Calculated properties

compound & symmetry & theory & remark & result \\
\hline
VMnIrGa & I-4m2 & DFT-r2SCAN & - & N(E$_{F}$) with SOC 0.57 per eV per atom \\
AgPdY$_{2}$ & Fm$\bar{3}$m, No. 225 & DFT-r2SCAN & - & mean atomic volume 22.6 Å³ per atom \\
In$_{3}$PtMg$_{3}$Ge$_{2}$ & P$\bar{6}$2m, No. 189 & DFT-r2SCAN & - & N(E$_{F}$) with SOC 0.15 per eV per atom \\
Zn$_{8}$Ni$_{4}$Hf & I4/mmm, No. 139 & DFT-r2SCAN & - & absorption cross section per particle volume (C$_{abs}$/V) for a small sphere immersed in water, 400 to 700 nm 17 μm²/μm³; absorption cross section per particle volume (C$_{abs}$/V) for a small sphere immersed in water, 700 to 1350 nm 5.2 μm²/μm³ \\
ZnY$_{3}$C & Pm$\bar{3}$m, No. 221 & DFT-r2SCAN & - & real part of the relative permittivity at 633 nm 11; imaginary dielectric function ε$_{2}$(633 nm) 11 \\
Mn7O12 & Im-3 & r2SCAN+U & - & ⟨q$_{Bader}$⟩(Mn) 1.93 e; ⟨q$_{Bader}$⟩(O) -1.13 e \\
Ga$_{6}$Ir$_{5}$Ni & P2/m, No. 10 & DFT-r2SCAN & - & hyperbolic bandwidth 0.00 eV; average interband ε₂ between 800 and 2500 nm 31 \\
NiLa$_{5}$Te$_{2}$ & Pbam, No. 55 & r2SCAN+rVV10 & metallic, and in good metals electrons carry most of the heat & K/G 2.10; longitudinal elastic wave velocity (v$_{l}$) 3.42 km s⁻¹; transverse sound velocity 1.84 km s⁻¹; average sound speed v$_{avg}$ 2.06 km s⁻¹; Debye temperature θ$_{D}$ 197 K; minimum lattice thermal conductivity κ$_{min}$ 0.41 W/(m K) \\
CoIr2 & I4/mmm & DFT-r2SCAN & - & spectral reflectance R(λ) at 450 nm 71 %; spectral reflectance R(λ) at 550 nm 74 %; spectral reflectance R(λ) at 633 nm 75 %; spectral reflectance R(λ) at 650 nm 75 % \\
PtCoB & Fdd2, No. 43 & DFT-r2SCAN & - & magnitude of m$_{s}$(Co) with SOC 0.86 μB; total spin magnetic moment with spin-orbit coupling 0.74 μB per formula unit \\
Ba7LaRh3 & R3m & r2SCAN+rVV10 & metallic, and in good metals electrons carry most of the heat & K/G 2.02; longitudinal elastic wave velocity (v$_{l}$) 2.17 km s⁻¹; transverse sound velocity 1.18 km s⁻¹; average sound speed v$_{avg}$ 1.32 km s⁻¹; Debye temperature θ$_{D}$ 111 K; minimum lattice thermal conductivity κ$_{min}$ 0.20 W/(m K) \\
InPtTi$_{6}$ & Pm$\bar{3}$, No. 200 & DFT-r2SCAN & - & bulk modulus 129 GPa \\
Ca$_{3}$Cs$_{2}$Br$_{8}$ & C2/m, No. 12 & r2SCAN+rVV10 & - & cesium 5p occupation number per atom 6.0; band center ε_5p − E$_{VBM}$ of occupied Cs states -6.34 eV; bromine 4p occupation number per atom 5.8; band center ε_4p − E$_{VBM}$ of occupied Br states -0.94 eV \\
Ba$_{2}$TeS & R$\bar{3}$m, No. 166 & r2SCAN+rVV10 & - & sulfur 3p occupation number per atom 5.5; band center ε_3p − E$_{VBM}$ of occupied S states -1.50 eV \\
V$_{3}$AlO$_{6}$ & C2, No. 5 & r2SCAN+U & - & elastic stiffness C46 5.3 GPa \\
HfSb & Cmcm, No. 63 & DFT-r2SCAN & - & elastic stiffness C11 135 GPa; elastic stiffness C12 63.9 GPa; elastic stiffness C13 85.9 GPa; elastic stiffness C22 218 GPa; elastic stiffness C23 41.0 GPa; elastic stiffness C33 220 GPa \\
Bi$_{2}$ZrCs$_{2}$ & Ibam, No. 72 & r2SCAN+rVV10 shifted to the HSE06 gap & - & calculated onset–gap separation (E$_{onset}$ − E$_{gap}$) 0.12 eV; photon energy at which the direct absorption coefficient reaches 10 μm⁻¹ 1.03 eV; direct contribution to the absorption coefficient at 589 nm 12 per μm; maximum theoretical PV efficiency for a 0.5-micrometer-thick absorber (direct absorption only) 19.1 % \\
VK$_{4}$F$_{6}$ & R$\bar{3}$c, No. 167 & r2SCAN+U & - & energy above the convex hull 6 meV per atom; D$_{calc}$ 2.90 g cm⁻³ \\
Ba3CaTa2O9 & P-3m1 & DFT-r2SCAN & - & barium 5p occupation number per atom 5.9; band center ε_5p − E$_{VBM}$ of occupied Ba states -10.67 eV; tantalum 5d occupation number per atom 2.4; band center ε_5d − E$_{VBM}$ of occupied Ta states -3.21 eV; oxygen 2p occupation number per atom 5.1; band center ε_2p − E$_{VBM}$ of occupied O states -1.77 eV \\
Ce$_{4}$CmO$_{10}$ & I4/mmm, No. 139 & DFT-r2SCAN & - & size of the spin moment μ$_{S}$ per curium atom with spin-orbit interaction included 5.57 μB \\
GaCuPtPd & Pmmm, No. 47 & DFT-r2SCAN & - & ⟨q$_{Bader}$⟩(Pd) -0.32 e; ⟨q$_{Bader}$⟩(Pt) -0.74 e; ⟨q$_{Bader}$⟩(Cu) 0.29 e; ⟨q$_{Bader}$⟩(Ga) 0.77 e \\
IrNi$_{2}$Ta & Amm2, No. 38 & DFT-r2SCAN & - & DOS(E$_{F}$) 0.28 per eV per atom \\
Ti7MoN8 & Fm-3m & DFT-r2SCAN & - & CIE L* 89; CIELAB a* -4; CIELAB b* 29; C*$_{ab}$ 29 \\
CsCuBr3 & C2221 & r2SCAN+rVV10 & - & elastic stiffness C11 33.2 GPa; elastic stiffness C12 11.1 GPa; elastic stiffness C13 7.6 GPa; elastic stiffness C22 37.6 GPa; elastic stiffness C23 8.9 GPa; elastic stiffness C33 36.3 GPa \\